First-principles data

With transition-state theory on rev-vdW-DF2//r²SCAN+rVV10, we obtain for the reaction GeH3SiH3(g) → GeH2SiH3* + H* (dissociative adsorption) at the two atoms of one dimer (bare Ge and bare Ge) on adsorbate-free Ge(001)-(2×1) (2.56 nm² simulation cell) (remark: r2SCAN+rVV10 missed its lab check on barriers) a common logarithm of the barrier-crossing frequency per free site, in s⁻¹, from the gas at 1 Torr and 300 °C of 0.1, a common logarithm of the barrier-crossing frequency per free site, in s⁻¹, from the gas at 1 Torr and 400 °C of 0.2, a common logarithm of the barrier-crossing frequency per free site, in s⁻¹, from the gas at 1 Torr and 500 °C of 0.4, a log10 of the rate constant in s⁻¹ from the adsorbed state at 300 °C of 7.2, a log10 of the rate constant in s⁻¹ from the adsorbed state at 400 °C of 7.9 and a log10 of the rate constant in s⁻¹ from the adsorbed state at 500 °C of 8.5.

Calculations on the reaction Al-O-H* + SiCl4 → Al-O-SiCl3* + HCl (next cycle's ligand exchange; following O-H* + AlMe3 → O-AlMe2* + CH4 and then O-AlMe2* + H2O → O-AlMe(OH)* + CH4 and then O-AlMe(OH)* + H2O → O-Al(OH)2* + CH4; the grafted Al is bonded to one O and one OH of the surface) on OH-terminated α-cristobalite SiO₂(101) with 4.9 OH nm⁻² as single silanols (computational cell spanning 1.63 nm^2) with transition-state theory on rev-vdW-DF2//r²SCAN+rVV10 (remark: r2SCAN+rVV10 missed its lab check on barriers; a barrierless path may exist; the starting surface has a lower form) yield a common logarithm of the reaction rate in s⁻¹ per open site under 1 Torr of reactant gas at 100 °C of 2.2, a common logarithm of the reaction rate in s⁻¹ per open site under 1 Torr of reactant gas at 200 °C of 1.9, a common logarithm of the reaction rate in s⁻¹ per open site under 1 Torr of reactant gas at 300 °C of 1.8, a common logarithm of the reaction rate in s⁻¹ per open site under 1 Torr of reactant gas at 400 °C of 1.7, a log10 of the rate constant (s⁻¹) for reaction from the adsorbed state at 100 °C of 7.6 and a log10 of the rate constant (s⁻¹) for reaction from the adsorbed state at 200 °C of 8.4.